Computed values

r2SCAN predicts that Ca5Au4Ge (space group P4/mmm) has a field gradient Vzz (Ge) of -7.82 ×10²¹ V/m², a field gradient's asymmetry (Ge) of 0.00, a quadrupole coupling size (Ge) of 37.0 MHz and a highest NQR line (Ge) of 6.17 MHz.
r2SCAN predicts that SrIrN (space group P42/mmc) has a field gradient Vzz (Sr) of -4.20 ×10²¹ V/m², a field gradient's asymmetry (Sr) of 0.00, a quadrupole coupling size (Sr) of 31.0 MHz, a highest NQR line (Sr) of 5.16 MHz, a field gradient Vzz (N) of -4.76 ×10²¹ V/m² and a field gradient's asymmetry (N) of 0.02.
HSE06 gives La2ZnHfO6 (space group R-3) a calculated band gap of 6.0 eV.
r2SCAN gives YPdZn (space group P-62m) an interband ε2 (0.5 eV) of 115, an interband ε2 (0.75 eV) of 67, an interband ε2 (1 eV) of 30, an interband ε2 (1.25 eV) of 27, an interband ε2 (1.5 eV) of 16 and an interband ε2 (2 eV) of 11.
r2SCAN predicts that VCrIrSi (space group F-43m) has an electrons per atom (filled shells, Si 3p) of 2.9 and a band centre from the Fermi level (filled shells, Si 3p) of -5.15 eV.
r2SCAN+U gives TlMo6O17 (space group P-3m1) an electrons per atom (filled shells, O 2p) of 4.7 and a band centre from the Fermi level (filled shells, O 2p) of -4.74 eV.
r2SCAN+rVV10 gives C7H17EuO11 (space group P-1) a hole mass (at 12° from [1−10]) of 29 m_e.
HSE06 gives Rb2CrU3O12 (space group R-3m) a calculated least direct gap of 2.17 eV and a calculated band gap with spin-orbit coupling of 1.99 eV.
r2SCAN gives Ac3CuGa2O9 (space group P-3m1) a mean electron effective mass of 0.91 electron masses.
r2SCAN predicts that In2Zr3OF12 (space group R-3m) has a bulk over shear modulus of 2.08, a longitudinal sound speed of 4.53 km/s, a transverse sound speed of 2.45 km/s, a mean sound speed of 2.73 km/s, a Debye temperature of 335 K and a minimum lattice thermal conductivity of 0.89 W/(m K).
r2SCAN gives KLiInF5 (space group C2/c) a field gradient Vzz (K) of 3.15 ×10²¹ V/m², a field gradient's asymmetry (K) of 0.15, a quadrupole coupling size (K) of 4.60 MHz, a highest NQR line (K) of 2.31 MHz, a field gradient Vzz (Li) of 0.033 ×10²¹ V/m² and a field gradient's asymmetry (Li) of 0.34.
r2SCAN gives Y12Fe6Ge (space group Im-3) a states at the Fermi level of 0.88 per eV per atom.